Y$_{2}$GaAs [Cmcm, No. 63] by r2SCAN -> Fermi-level DOS projected onto Y 4d orbitals (per eV per Y atom) 0.60, Fermi-level DOS projected onto Ga 4s orbitals (per eV per Ga atom) 0.012, Fermi-level DOS projected onto Ga 4p orbitals (per eV per Ga atom) 0.21, Fermi-level DOS projected onto As 4s orbitals (per eV per As atom) 0.001, Fermi-level DOS projected onto As 4p orbitals (per eV per As atom) 0.049